Calculated properties

Q: What does TM give for Ti3S2O4 in C2/m, #12 (remark: doubtful)?
A: The m_e* is 1.97 m_e.

Q: What does DFT (r2SCAN) give for Fr2Li3I2Br3 in C2/m, #12?
A: The m_e* is 0.33 m_e.

Q: What does HISS give for Pb3ZnS3Te in Pm, #6?
A: The m_e* is 0.57 m_e.

Task: estimate the DFT (LDA) result for Mg5S4Te in I-4m2.
Answer: m_e* 0.26 m_e

Q: What does DFT (r2SCAN) give for SrPbHf2O6 in Imm2, #44?
A: The m_e* is 0.47 m_e.

Q: What does DFT-PBEsol give for KLiTe in P6_3/mmc, #194?
A: The m_e* is 0.25 m_e.

Q: What does mTASK give for ZnMoN2 in P6_3/mmc, #194?
A: The m_e* is 0.51 m_e.

Task: estimate the DFT (r2SCAN) result for HgZn4Te5 in P3m1, #156.
Answer: m_e* 0.09 m_e

Q: What does optPBE-vdW give for CaInAlCl4F2 in C2, #5?
A: The m_e* is 1.45 m_e.

Q: What does DFT (r2SCAN) give for CuAgAl2S2Se2 in P1, #1?
A: The m_e* is 0.20 m_e.

Task: estimate the DFT-PBEsol result for CaMg3Se4 in Pm-3m, #221.
Answer: m_e* 0.28 m_e

Q: What does DFT-PBEsol give for B4P2AsSb in Pmm2?
A: The m_e* is 0.30 m_e.